We ran PBEsol on O solutes at the asymmetric Σ75 52.2° (3 -4 0)/(2 -11 10) interface in fcc Cu (lowest-lying configuration found, 4.17 solute atoms nm⁻²) (remark: not checked against measurements; the solute changed the boundary's structure) and found that its mean segregation energy per solute atom from the most favorable site in bulk Cu, negative if bound is -1.32 eV.